Q: What does PBEsol give for the band of the Si-O stretch of O bonded to Hf and Si (mixed with the bend of OH bonded to Hf and Si; the higher in wavenumber of 2 such; one mode per cell) at the reacting site after the step O-H* + O-Hf(OH)3* → (O)2Hf(OH)2* + H2O (earlier: HfCl4 binds at O-H and loses Cl as HCl, then H2O replaces the grafted group's Cl with OH, releasing HCl (three times)) on amorphous SiO2 slab bearing 4.1 OH per square nanometer of surface (slab model with a cell area of 1.5 nm²) (remark: such values missed their lab check in r2SCAN+rVV10; one small patch, and a learned potential made the glass; the product may have lower forms)?
A: The harmonic normal-mode frequency is 1046 1/cm.

Task: estimate the PBEsol result for the band of the antisymmetric C-H stretch of CH2 bonded to C and Si (one mode per cell) at the reacting site after the step N-H* + Si(nPr)(OMe)3 → N-Si(nPr)(OMe)2* + MeOH on β-Si3N4(0001) with 6.0 NH2 and 6.0 NH per nm² (1.5 nm² cell) (remark: such values missed their lab check in r2SCAN+rVV10; the product may have lower forms).
Answer: harmonic normal-mode frequency 2959 1/cm

Task: estimate the RPBE at r2SCAN's lattice result for a Mg substitutional on Ga neighboring a Fe substitutional on Ga in gallium nitride (charge 0, Cs symmetry, local vibrational mode: the 3rd highest of 3, in a phonon gap) (remark: its lab check passed, but had no case like this).
Answer: mode frequency (harmonic) 356 1/cm

Task: estimate the PBEsol result for the band of the Al-O stretch of O bonded to two Al and Hf (mixed with the bend of CH bonded to two C; one mode per cell) at the reacting site after the step O-H* + Hf(MeCp)2Me(OMe) → O-Hf(MeCp)2(OMe)* + CH4 on hydroxylated α-Al2O3(0001) surface with 15.3 bridging OH groups per nm² (slab model with a cell area of 1.4 nm²) (remark: such values missed their lab check in r2SCAN+rVV10; the product may have lower forms).
Answer: harmonic normal-mode frequency 724 1/cm

Q: What does r2SCAN+rVV10 give for the band of the Ru-O stretch of O bonded to C and Ru (2 modes per cell) at the reacting site after the step Cu(acac)2 → Cu(acac)* + acac* on adsorbate-free Ru(0001) (slab model with a cell area of 1.0 nm²) (remark: such values missed their lab check in r2SCAN+rVV10; the product may have lower forms)?
A: The intensity-weighted band centre (harmonic) is 335 1/cm and the harmonic wavenumber after deuteration (H → D) is 315 1/cm.

Task: estimate the rev-vdW-DF2 result for the band of the O-H stretch of OH bonded to two Hf and Mo (one mode per cell) at the reacting site before the step O-H* + O-MoO2Cl* → (O)2MoO2* + HCl (earlier: MoO2Cl2 binds at O-H and loses Cl as HCl) on hydroxylated monoclinic HfO2(001), with 7.6 bridging OH per nm² (1.1 nm² cell) (remark: such values missed their lab check in r2SCAN+rVV10).
Answer: harmonic normal-mode frequency 3617 1/cm

Q: What does HSE06 give for a C substitutional on B neighboring an Al substitutional on B in h-boron nitride [P63/mmc, no. 194] (at the measured lattice, charge -1, C1 symmetry, local vibrational mode: the only one) (remark: the defect's name may not fit its relaxed structure; may lie within the host's longitudinal optical band)?
A: The mode frequency (harmonic) is 1591 1/cm.

Q: What does r2SCAN give for interstitial C neighboring a Mg substitutional on Si in 4H-silicon carbide [P63mc, no. 186] (4H polytype, charge +1, Cs symmetry, local vibrational mode: the 3rd highest of 8, mostly of atoms other than the defect's C and Mg) (remark: may lie within the host's longitudinal optical band)?
A: The mode frequency (harmonic) is 983 1/cm.

Task: estimate the RPBE at r2SCAN's lattice result for a Mg substitutional on Al neighboring a B substitutional on Al in aluminum nitride (charge 0, Cs symmetry, local vibrational mode: the 3rd highest of 3, mostly of atoms other than the defect's B, in a phonon gap) (remark: its lab check passed, but had no case like this).
Answer: mode frequency (harmonic) 601 1/cm

Task: estimate the PBEsol result for the band of the Ta-Cl stretch of Cl bonded to Mo and Ta (mixed with the symmetric Mo-Cl stretch of Cl bonded to three Mo; one mode per cell) at the reacting site after the step TaCl5 → TaCl4* + Cl* on adsorbate-free Mo(110) (slab model with a cell area of 1.1 nm²) (remark: such values missed their lab check in r2SCAN+rVV10; the product may have lower forms).
Answer: harmonic normal-mode frequency 301 1/cm

Task: estimate the PBEsol result for a F interstitial defect neighboring a substitutional Al dopant in germanium (at the measured lattice, charge 0, C1 but nearly Cs symmetry, local vibrational mode: the highest of 4, shared by the defect's Al and F) (remark: the cell may be too small).
Answer: ω_harm (64-site cell, 1 k-point) 595 1/cm

Q: What does PBEsol give for the band of the bend of OH bonded to Ga and In (the lower in wavenumber of 2 such; one mode per cell) at the reacting site before the step O-H* + O-SiH3* → (O)2SiH2* + H2 (earlier: SiH3(NiPr2) binds at O-H and loses NiPr2 as HNiPr2) on amorphous InGaZnO4 slab bearing 6.9 OH per square nanometer of surface (slab model with a cell area of 1.2 nm²) (remark: such values missed their lab check in r2SCAN+rVV10; one small patch, and a learned potential made the glass; less sure, as it couples to atoms that were held)?
A: The harmonic normal-mode frequency is 413 1/cm.